Calculated properties

Task: estimate the HSE result for Br<sub>2</sub>Cl (space group Cmcm).
Answer: computed band gap 0.00 eV

Task: estimate the r2SCAN+rVV10 result for KLuAgTe3 (space group P21/m).
Answer: field gradient Vzz (K) -0.42 ×10²¹ V/m², field gradient's asymmetry (K) 0.53, quadrupole coupling size (K) 0.606 MHz, highest NQR line (K) 0.317 MHz, field gradient Vzz (Ag) -3.49 ×10²¹ V/m² and field gradient's asymmetry (Ag) 0.04

Q: What does r²SCAN give for Al<sub>3</sub>CuIr<sub>2</sub>Hf<sub>3</sub> (space group P-62m)?
A: The resistivity times mean free path along worst axis is 149 ×10⁻¹⁶ Ω m².

Q: What does r2SCAN+U shifted to the HSE06 gap give for NiAgSrF<sub>6</sub> (space group P2<sub>1</sub>/c)?
A: The refractive index at 589 nm (at 38° from c) is 2.00, the refractive index at 589 nm (along b) is 2.12 and the refractive index at 589 nm (at 42° from a) is 2.81.